DFT results

VCoPb2O5 in Pnma, no. 62, j: 0.3, double counting: following, kelvin: 600 / PBEsol+DMFT at 600 K with J = 0.3 eV, paramagnetic / paramagnetic DMFT band gap 0.0 eV / largest screened local moment along one axis from paramagnetic DMFT 2.8 Bohr magnetons / largest DMFT instantaneous local moment m_inst along the spin quantisation axis 2.85 Bohr magnetons
KNa2AuO2 in Ibam / r2SCAN / density 5.30 g/cc / cohesive energy of the solid 3.17 eV atom⁻¹
Rh6Ca5Ge6 in Im-3m, no. 229 / r2SCAN / V/N 19 Å^3/atom
BaCs2Ge4 in I4/mcm, no. 140 / r2SCAN+rVV10 / density 4.42 g/cc / energy above the lowest-energy combination of other phases 147 meV/atom / cohesive energy of the solid 3.19 eV atom⁻¹
Cu2SiO4 in I41/amd, no. 141 / r2SCAN / ΔE_f -1.7 eV atom⁻¹
Sn4NiMn in I4/mcm, no. 140 / r2SCAN+rVV10 / magnetic moment 0.0 μB/atom
Mg4C3N12 in R-3m, no. 166 / r2SCAN / ΔE_f -0.4 eV atom⁻¹
ordered Li2Ba0.5Sr0.5 in F-43m, no. 216 / r2SCAN / ΔE_f 0.0 eV atom⁻¹
Ga2LiS2Br in P3m1, no. 156 / r2SCAN / E_exfol 15.1 meV Å⁻²
Ir2ScLi3Sb2 in I-42d, no. 122 / r2SCAN / magnetic moment 0.0 μB/atom
LuAl2B6 in Pmma / PBE / G 130 GPa / Young modulus 315 GPa
InScF6 in R-3, no. 148 / r2SCAN / magnetic moment 0.0 μB/atom